Calculated properties

* amorphous In-Zn oxide (In:Zn = 1:2), O atom (bonded to 4 In at 2.18 to 2.25 Å), defect-free, quenched sample 5: r²SCAN with semicore states (remark: such values missed their lab check; a learned potential made the glass) nuclear quadrupole coupling constant C_Q of ¹⁷O 1.87 MHz
* amorphous In-Zn oxide (In:Zn = 1:5), Zn atom (neighbours O at 1.95, 2.02 and 2.05 Å; H at 1.62 Å; nearest metal Zn at 3.09 Å; 1.62 Å from the defect) at two interstitial H from a split H2 (charge 0; as one H on metal and a hydroxyl; the metals nearest to either H are Zn at 1.6 Å, Zn at 2.4 Å, Zn at 2.5 Å, In at 2.6 Å and In at 2.7 Å): r2SCAN (remark: such values missed their lab check; a learned potential made the glass; includes a lasting rearrangement of the glass) C_Q (e²qQ/h) of ⁶⁷Zn -23.5 MHz, quadrupolar asymmetry parameter ηQ 0.85
* shorted MIM capacitor with a wurtzite AlN(0001) dielectric and Pt(111) electrodes, 8 cation planes thick, fcc Pt strained to fit the film, abrupt single-domain model, with 1 N added for each outermost cation at its top interface: PBEsol on r²SCAN+rVV10 geometries (remark: not checked against measurements; an electrode reconstructed) average electron barrier of the two contacts, poled up minus poled down -0.85 eV, excess energy of the P↑ state over the P↓ state -0.66 J/m2
* added Ru atom in a-CaMgSi2O6, charge +4, mean over cells' lowest sites: r2SCAN (remark: this method missed its lab check; a learned potential made the glass) shortest Ru–X distance (X = any atom) 1.93 angstrom
* model 2 of an O vacancy with added 2 H near the a-SiO2/a-InGaZnO4 interface, 3.2 Å into the amorphous InGaZnO4 from interface 1: HISS (remark: one site in one model; the defect moves or rebonds away from this site; a lower state of another sort isn't counted; an unsure charge correction; a lower structure may be missing; the passivant doesn't stay bonded at the defect; its depth differs with its charge; not checked against measurements) passivation energy gain relative to 2 free H atoms (positive = bound), for charge +2 both with and without the added atoms 5.11 eV
* hydroxylated (0001) surface of hexagonal La2O3 with 10.0 OH groups per square nanometer, band of the symmetric Si-C stretch of CH3 bonded to Si (one mode per cell) at the reacting site after the step O-H* + SiMe3(NMe2) → O-SiMe3* + HNMe2, 1.2 nm² cell: rev-vdW-DF2 (remark: not checked against measurements; one of several forms of this termination; the product may have lower forms) integrated IR absorption intensity per cell, polarised along the surface normal 0.5 km/mol
* gas-phase reaction Hf(CH3O)4 + N2H4 → Hf(NH2NH)(CH3O)3 + CH3OH: transition-state theory with Eckart tunneling on ωB97M-V//ωB97X-D3(BJ) (remark: this method missed its lab check on rates) common logarithm of the limiting high-pressure reaction probability per collision at 100 °C -6.1, common logarithm of the limiting high-pressure reaction probability per collision at 200 °C -5.8, common logarithm of the limiting high-pressure reaction probability per collision at 300 °C -5.5, common logarithm of the limiting high-pressure reaction probability per collision at 400 °C -5.3
* H interstitial near the Al2O3/4H-SiC(0001) interface, 4.6 Å into the amorphous Al2O3 from interface 2, the C face, (000-1), of 4H-SiC against Al2O3, bonded to 1 O at charge +1, bonded to 1 O at charge -1, Fermi level at the VBM of 4H-SiC, against H2 molecules: r2SCAN (remark: one site in one model; includes a wider rearrangement of the stack; involves a charge that breaks a bond of the interface's own; the H stays a proton, with its electrons on the stack's own atoms; its depth differs with its charge; not checked against measurements) ΔHf (q = -1) 0.29 eV
* reaction Hf(CH3O)(MeCp)2* → Hf(CH3O)(MeCp)* + (MeCp)* on Si-terminated HfSi(210) (axes b < c < a): harmonic transition-state theory on RPBE//rev-vdW-DF2 (remark: DFT didn't follow the whole path) log₁₀ of the forward rate constant kf (s⁻¹) at 200 °C 6.0, log₁₀ of the forward rate constant kf (s⁻¹) at 300 °C 7.3, log₁₀ of the forward rate constant kf (s⁻¹) at 400 °C 8.2, log10 of the reverse reaction rate per site in s⁻¹ at unit coverages and 300 °C 2.0
* Ca-Hf co-doped wurtzite GaN with 16.7% Ca and 16.7% Hf on the cation sites, (0001) film at 0% biaxial strain, one quasi-random Ga32Ca8Hf8N48 cell, uniform polarization reversal through the layered hexagonal structure: HSE06 on r²SCAN+rVV10 geometries (remark: not checked against measurements) polarization reversal barrier 349.1 meV per formula unit
* the reaction SiH3CH3* → SiH2CH3* + H* on Ni/Si-terminated NiSi(111) precovered with 1.9 Me-amd per nm², 1.54 nm² cell, Me-amd: N,N'-dimethylacetamidinate: rev-vdW-DF2 (remark: this method missed its lab check on clean surfaces' barriers; the search may have missed a lower arrangement of the layer) activation energy from the adsorbed reactant 0.40 eV, Ea,app (from the gas-phase reactant) 0.02 eV
* amorphous oxide of Ga and Zn in the atomic ratio 1:2, Zn atom (bonded to 4 O; 3.95 Å from the defect) at an O vacancy holding two H (charge +2; as one H on metal and a hydroxyl; the missing O was bonded to 1 Ga and 3 Zn; nearest metals Ga at 1.7 Å, Zn at 2.3 Å, Zn at 2.8 Å, Zn at 3.0 Å and Zn at 3.4 Å): r2SCAN (remark: not checked against measurements; a learned potential made the glass; without the cell's charged background, about 0.2 eV higher per unit of positive charge; with the core hole its sign may differ) Zn 1s binding energy shift in the initial-state approximation, relative to the Zn mean in the pristine film 0.48 eV, initial-state contribution to the Zn 1s binding energy shift, referenced to the same atom with no defect present 0.01 eV
* reaction Ru(CH2CHCH2)2(cod)* → Ru(CH2CHCH2)(cod)* + CH2CHCH2* on Ru(0001) precovered with 7.5 NH per nm², 1.59 nm² cell, cod: 1,5-cyclooctadiene: harmonic transition-state theory on RPBE//rev-vdW-DF2 (remark: the layer has a lower arrangement that the search missed; may be too fast, as any rise to the separated fragments isn't counted) log10 of the reactive sticking probability at 300 °C, assuming no blocking by the layer -22.7
* amorphous oxide of In and Ga in the atomic ratio 1:5, O atom (bonded to 1 In and 2 Ga at 1.86 to 2.20 Å) (the lower in coupling of 2 such), defect-free, quenched sample 8: r²SCAN with semicore states (remark: such values missed their lab check; a learned potential made the glass) nuclear quadrupole coupling constant C_Q of ¹⁷O 3.44 MHz
* Cl on O's site in amorphous InGaZnO4, at an O site originally bonded to Ga at 1.86 Å, Zn at 1.97 Å, In at 2.21 Å: HSE06 (remark: a learned potential made the glass; not checked against measurements; one site in one model; includes a lasting rearrangement of the glass) energy change on filling the oxygen vacancy from ½Cl2 (charge 0 before and +1 after, Fermi level at the conduction band edge, negative if favourable) -1.90 eV, energy change on filling the oxygen vacancy from ½Cl2 (charge +2 before and +1 after, Fermi level at the conduction band edge, negative if favourable) -2.07 eV
* amorphous In-Ga-Zn oxide (In:Ga:Zn = 3:2:1), O atom (neighbours Ga at 1.85 Å (which has 5 O), In at 2.11 Å (6 O), In at 2.20 Å (6 O)), defect-free, quenched sample 7, 1 eV broadening, energy scale calibrated to ZnO's measured peak: r²SCAN with a full core hole (remark: such values missed their lab check; a learned potential made the glass) rising-edge energy at 0.25 Mb in the O K-edge absorption spectrum 531.40 eV, O K-edge XAS centroid (528–548 eV) 538.58 eV, E_peak (O K-edge XAS, peak 1 of 2) 533.9 eV, absorption peak position E_peak at the O K edge (peak 2 of 2) 538.3 eV
* the aqueous cleavage of the Si-O bond of SiF3-OB(OH)2 (a cluster model of borosilicate glass) by H3PO4, 3 further explicit waters, etchant at 1 mol/L, associative path: r²SCAN-D4/SMD//B3LYP-D4 (remark: this method missed its lab check) ΔG of the product complex vs. separated reactants (25 °C) 0.6 kJ mol⁻¹
* ZnSe, antimony atom occupying a zinc lattice site, charge +1, no free-carrier scattering: HSE06 (partly with r²SCAN force constants) + T-matrix and Boltzmann transport (remark: the same calculation in r2SCAN missed its lab check on dopants that give free carriers; the defect's scattering is probably a little low; from a small supercell, whose images affect the defect strongly) κL at 300 K with 1 × 10¹⁷ defects/cm³ 17.5 W/mK, κL at 300 K with 1 × 10¹⁸ defects/cm³ 16.9 W/mK, phonon thermal conductivity at 300 K and a defect density of 1 × 10¹⁹ cm⁻³ 14.5 W/mK, lattice thermal conductivity (LTC) with 1 × 10^20 defects/cm^3 at T = 300 K 8.98 W/mK, κL at 300 K with 1 × 10²¹ defects/cm³ 3.60 W/mK
* otherwise clean pseudomorphic Si0.5Ge0.5(001)-2×1 on Si (−2.0% in-plane strain), reaction CH3* → CH2* + H* (decomposition of an adsorbed fragment; the group's H moves to a surface Si atom that is two bonds from its site) at the two atoms of one dimer (Si-CH3 and Si-H), 2.36 nm² cell: r²SCAN+rVV10 (remark: one random arrangement of the alloy; the reference surface relaxed to a lower form) R(H-Si) in the transition-state geometry, new bond 1.64 angstrom, TS bond length of the C–H bond that is cleaved 1.73 angstrom, lower bound on the imaginary frequency of the transition state 1273 cm⁻¹
* Al(CH3)ClF adsorbed on Al/Ru-terminated RuAl(110): detailed balance with unit sticking on RPBE//rev-vdW-DF2 (remark: the same calculation in rev-vdW-DF2 missed its lab check on binding energies) log10 of the rate constant for desorption in s⁻¹ at 200 °C 7.5, log10 of the rate constant for desorption in s⁻¹ at 300 °C 9.2, log10 of the rate constant for desorption in s⁻¹ at 400 °C 10.4
* one adsorbed Ge atom on the bare (10-10) surface of AlN: transition-state theory on HSE06//r²SCAN+rVV10 with r²SCAN+rVV10's prefactor (remark: the same calculation in r2SCAN+rVV10 missed its lab check on barriers; assumes that the spin changes freely along the path) surface-diffusion hop rate per path, lowest-barrier direction, 25 °C 1.1e+10 s⁻¹, surface-diffusion hop rate per path, lowest-barrier direction, 100 °C 3.4e+10 s⁻¹, surface-diffusion hop rate per path, lowest-barrier direction, 250 °C 1.2e+11 s⁻¹
* interstitial O in amorphous Ga-Zn oxide (Ga:Zn = 1:1), mean over sites: DD-PBE0 (remark: a learned potential made the glass; not checked against measurements; it may sooner change its charge at most sites; a lower hop is often missed) lowest single-hop barrier (charge 0, the O-O bond passes to another pair of O) 1.53 eV
* h-BN (P63/mmc), N on B's site next to O on N's site, at the measured lattice, charge 0, spin 1/2, about Cs symmetry, nucleus: B with 1 O at 1.37 Å and 2 N at 1.43 to 1.45 Å, 2.9 Å from the atom with the most spin, mean of 2 alike: DD-PBE0 on HSE06 geometries isotropic ¹¹B hyperfine coupling constant -0.12 MHz, dipolar hyperfine coupling T of ¹¹B (A∥ = a_iso + 2T) 0.69 MHz, nuclear quadrupole coupling constant of ¹¹B 3.70 MHz, Voronoi spin population of the atom 0.002 electrons
* clean (100) surface of TiN, Cl atom (bonded to W, and to Ti of the surface; Cl-W 2.41 Å, Cl-surface Ti 2.43 Å; one of 2 alike) of intact adsorbed WOCl4, coverage 0.86 per nm²: RPBE ΔSCF on r²SCAN+rVV10 geometries (remark: its lab check passed, but had no case like this) Cl 2p3/2 BE (vs. EF, one-point calibration to experiment) 199.33 eV
* clean (0001) surface of cobalt, reacted SiH3Cl (split into ClH2Si (on Co) and H (on Co)), coverage 1.19 per nm²: r²SCAN on r²SCAN+rVV10 geometries (remark: other products may be lower) work function with the adsorbate present 4.85 eV
* Ge–H oxidation in Ge(SiH3)3–H (SiGe model cluster) by ClO⁻(aq), 3 further explicit waters, etchant at 1 mol/L, one-step oxidation: ωB97M-V/C-PCM//B3LYP-D4 (remark: this method missed its lab check; B3LYP-D4 and ωB97M-V disagree, so the saddle may be misplaced; only the oxidant's O transfer was searched, and its Cl transfer may be much faster; ωB97M-V's barriers for Ge and SiGe are far above those from measured etch rates) free energy of activation ΔG_act (25 °C, max. rise from reactants or any prior minimum) 118.8 kJ mol⁻¹, log₁₀(k_TST/s⁻¹) per bond (25 °C, [etchant] = 1 M) -8.0
* interstitial Ge in p-OSG (SiCOH), CH3/Si = 2/3, charge 0, mean over cells: HSE06 on r²SCAN geometries (remark: not checked against measurements; the glass is a bond-switching model) diffusion barrier for 10 Å of travel starting at the global-minimum site 2.86 eV
* bare (100) surface of MgO, ordered monolayer of the sulfonic acid C4H10O3S (R-SO3H → RSO3* + H*, R = butyl, H* on a surface anion): optB88-vdW on rev-vdW-DF2 geometries (remark: this kind of calculation missed its lab check) molecular areal density of lowest energy per molecule (candidates 3.25, 3.79 and 4.55) 3.25 molecules/nm²
* Nb_Mo+C_S complex, two substituents on neighbouring sites, in isolated free-standing monolayer 2H-MoS2: dielectric-dependent range-separated hybrid r²SCAN (remark: a charge is only barely stable) stable defect charge q (EF = midgap) -1 e, stable charge state, max. 1 e, most negative stable charge state -2 e
* short-circuited W(110)/HfO2(001)/W(110) capacitor with a polar Pca2_1 film, 8 cation planes thick, bcc W strained to fit the film, abrupt single-domain model, polarization counted from cubic fluorite, with 1/2 O added for each outermost cation at its top interface, polarized toward the top interface, planes counted from the interface that the polarization points away from: r²SCAN+rVV10 (remark: not checked against measurements) average cation Bader charge in cation layer 1 2.44 e, average cation Bader charge in cation layer 2 2.65 e, average cation Bader charge in cation layer 3 2.65 e, average cation Bader charge in cation layer 4 2.66 e, average cation Bader charge in cation layer 5 2.66 e, average cation Bader charge in cation layer 6 2.66 e
* clean Si(111)-2×2 adatom model, reaction SiF4(g) → SiF3* + F* (dissociative adsorption; SiF3 goes to the Si rest atom and F to the Si adatom) at an adatom and the nearest rest atom (bare Si and bare Si), 1.54 nm² cell: HSE06-D3(BJ)//r²SCAN+rVV10 (remark: its k-points omit Γ, so the gap may be too wide) calculated gap between the highest occupied and lowest unoccupied levels of the unreacted thin slab (surface states included) 1.11 eV, highest occupied orbital energy E_HOMO of the unreacted slab (vacuum level at zero) -5.26 eV, slab LUMO energy relative to vacuum before the reaction step -4.16 eV, calculated energy gap of the thin slab including surface states at the reaction's saddle point 1.08 eV, calculated thin-slab band gap including surface states with the products adsorbed 1.02 eV
* IrSi (Pnma), iron in an interstitial position: r2SCAN Bader charge on Fe -0.20 e, local magnetic moment on Fe 1.79 μ_B, trace of the relaxation volume tensor 12.2 Å³, d_min(Fe-Si) 2.19 angstrom, d_min(Fe-Ir) 2.50 angstrom